Simulation summary

[r²SCAN+rVV10 with HSE06 band edges] P63/mmc MoTe2(0001) on R-3m UO2F2(0001): valence band offset Ev(film) − Ev(substrate) = 2.94 eV, conduction band offset Ec(film) − Ec(substrate) = -0.16 eV
[r²SCAN+rVV10] hexagonal NiAs (10-10) covered by tetragonal MoB (001): ideal work of separation = 2.32 J/m^2, minimum interfacial distance = 2.04 Å, contact potential = -0.44 eV